[transition-state theory on rev-vdW-DF2//r2SCAN+rVV10 (no better than guessing on published processes)] H-Ge(100) (2×1, singly terminated dimer atoms) relative to a-SiO2 at a surface OH coverage of 4.1 nm⁻², initial uptake of B2H6 with no inhibitor, P_prec = 10 Pa (remark: this method missed its lab check on sticking probabilities; first steps on ideal surfaces, not a film's selectivity; one patch of a glass that a learned potential made; the slab has a lower form; this approach missed its lab check on selectivity; uptake on H-terminated Ge is rough): base-10 logarithm of the ratio of uptake rates on H-passivated Ge versus SiO2 at 400 °C = -3.0, base-10 logarithm of the ratio of uptake rates on H-passivated Ge versus SiO2 at 500 °C = -2.5, base-10 logarithm of the ratio of uptake rates on H-passivated Ge versus SiO2 at 600 °C = -2.1